formula	symmetry	theory	result
orthorhombic Ca5CAs2	Cmcm	DFT-r2SCAN	density 2.33 g/cm³; energy above competing phases 138 meV/atom; cohesive energy 3.77 eV/atom; states at Fermi level 0.28 per eV per atom
orthorhombic Ti13Ga3B20	Pmmm	DFT-r2SCAN	net moment 0.0 μB per atom